Calculated properties

* gaseous GaMe(iBu), name: isobutyl(methyl)gallium: B2GP-PLYP-D3(BJ)//ωB97X-D3(BJ) (remark: not checked against measurements) vertical ionization energy 6.69 eV, adiabatic ionization energy 5.60 eV, vertical electron affinity 0.53 eV, adiabatic electron affinity 1.01 eV, anion vertical detachment energy 1.32 eV
* germanium (100) surface, initially bare with p(2×2) buckled dimers, with 9.4 × 10¹⁴ F atoms/cm² adsorbed, removal of one surface atom as GeF(g), 1.28 nm² supercell: RPBE//r2SCAN+rVV10 (remark: not checked against measurements; a rebuilt layer, which a real surface needn't reach; an upper bound) removal energy (at the easiest site found, with any ligands taken from the surface) 2.69 eV